Task: estimate the PBEsol result for Eu<sub>2</sub>H<sub>3</sub>Br (11-20) (P-3m1) (4.0 Å thick film).
Answer: computed E<sub>g</sub> 0.24 eV

Task: estimate the PBEsol result for the (010) surface of InBiS2 (C2/m) (3.7 Å film).
Answer: computed E<sub>g</sub> 0.64 eV

Task: estimate the HSE06 result for the neutral S self-interstitial in Mg<sub>3</sub>Zn<sub>4</sub>S<sub>2</sub>Se<sub>5</sub> (R3m) (supercell of 42 atoms).
Answer: computed widest DOS gap near the Fermi level E<sub>F</sub> 2.672 eV and computed gap between the highest occupied and lowest unoccupied levels 2.672 eV

Task: estimate the GAM result for a (100)-oriented film of BaPt<sub>2</sub>Zn<sub>4</sub> (thickness: approx. 8 Å, indexing: ordered cell, substitution: Mg for outermost Zn).
Answer: computed E<sub>g</sub> 0.00 eV

Q: What does r²SCAN give for a neutral N vacancy (next to 2 Al and 2 In) in In2GaAl2N5 (I-4m2) (50-atom cell, from the pure elements)?
A: The E<sub>form</sub> is 3.36 eV.

Task: estimate the r²SCAN result for I replacing Br (4-fold site) in RbCu<sub>2</sub>Br<sub>3</sub> (Cmcm) (site fraction 1/12).
Answer: ΔE<sub>sub</sub> 0.36 eV

Q: What does LAK give for ZrTiSe<sub>4</sub> (P2/m)?
A: The average DOS within approximately ±0.4 eV of the Fermi level is 0.125 states/eV per atom.

Task: estimate the MS0 result for TiAu<sub>2</sub> (I4/mmm).
Answer: average DOS within approximately ±0.4 eV of the Fermi level 0.461 states/eV per atom, spin polarization near the Fermi level 44.60 % and largest on-site spin moment 0.371 Bohr magnetons

Task: estimate the r²SCAN result for tetragonal Na<sub>3</sub>SbS<sub>4</sub> (100) (P-42<sub>1</sub>c) (10.6 Å thick film).
Answer: E<sub>vac</sub> − E<sub>CBM</sub> 3.85 eV

Q: What does vdW-DF2 give for VW<sub>3</sub>Pd<sub>2</sub> (P4mm) (remark: doubtful: it includes the strain energy of another functional's geometry)?
A: The ΔE<sub>mix</sub> vs. P4/nmm V<sub>2</sub>Pd and P4/nmm W<sub>2</sub>Pd is 22.57 meV per atom.

Q: What does LDA give for rock-salt NpTe (110) (10.8 Å thick film)?
A: The total magnetic moment per atom is 2.27 μ_B/atom.

Q: What does PET-OMat-S (machine-learned potential) give for SrAg2GeSi (I4mm)?
A: The elastic stiffness constant C<sub>44</sub> is 41.35 GPa, the ν (Hill average) is 0.265, the longitudinal sound velocity v<sub>l</sub> (polycrystalline) is 4.169 km/s, the aggregate shear-wave velocity V<sub>S</sub> is 2.359 km/s and the elastic-constant Debye temperature T<sub>D</sub> is 281.9 K.

Q: What does WC give for Sc<sub>2</sub>S (P6<sub>3</sub>mc)?
A: The average DOS within approximately ±0.4 eV of the Fermi level is 0.982 states/eV per atom.

Q: What does r²SCAN give for LaCdGa2Al4 (P4/mmm)?
A: The volume is 20.5 Å^3/atom.

Q: What does r²SCAN give for Pt replacing Au in Sr<sub>2</sub>AuZn<sub>5</sub> (P2<sub>1</sub>/m) (site fraction 1/4)?
A: The cell length a is 4.482 angstrom, the b-axis lattice constant is 9.126 angstrom, the lattice constant c is 8.657 angstrom, the mean dopant-site bond length (CN = 3) is 2.620 angstrom and the lattice volume change on a per-atom basis is -0.624 %.

Task: estimate the r²SCAN result for the (010) surface of Ba2N2F (C2/c) (8.2 Å film).
Answer: E<sub>surf</sub> 0.63 J/m²

Q: What does r²SCAN give for Sr<sub>2</sub>CaAu<sub>2</sub> (P4/mbm)?
A: The average DOS within approximately ±0.2 eV of the Fermi level is 0.601 states/eV per atom.

Task: estimate the HSE12s result for a neutral vacant Al site (12-fold site) in FeAl<sub>2</sub> (Fd-3m) (supercell of 24 atoms).
Answer: average DOS within approximately ±0.4 eV of the Fermi level 0.397 states/eV per atom

Q: What does r2SCAN+SOC give for Hf2V3Rh (R-3m) (remark: doubtful: the average over energy may be far from the value at the Fermi level itself, and can even change the other way)?
A: The average DOS within approximately ±0.4 eV of the Fermi level is 0.798 states/eV per atom.

Task: estimate the PBEsol result for Y<sub>2</sub>ScZn (110) (P4mm) (7.3 Å thick film).
Answer: computed E<sub>g</sub> 0.00 eV

Task: estimate the r2SCAN+D3(BJ)-ATM result for a neutral Ba interstitial in NaBa3NbO6 (R-3c) (44-atom cell, from the pure elements).
Answer: E<sub>form</sub> 4.13 eV

Task: estimate the PBEsol result for ZrAgAl (P63/mmc).
Answer: average DOS within approximately ±0.2 eV of the Fermi level 0.818 states/eV per atom, arithmetic mean of the Voigt and Reuss shear moduli 58.46 GPa, Hill-averaged Young's modulus 150.2 GPa, elastic stiffness constant C<sub>11</sub> 220.7 GPa, elastic stiffness constant C<sub>12</sub> 79.20 GPa and elastic stiffness constant C<sub>13</sub> 82.92 GPa

Q: What does HSE06 give for Ti<sub>6</sub>CuNi (P4/mmm) (remark: doubtful: it includes the strain energy of another functional's geometry)?
A: The ΔE<sub>mix</sub> vs. P4/mmm Ti<sub>3</sub>Cu and P4/mmm Ti<sub>3</sub>Ni is 15.68 meV per atom.

Task: estimate the PBEsol result for WRu<sub>4</sub>Al<sub>3</sub> (I4/mmm).
Answer: volume 13.5 Å^3/atom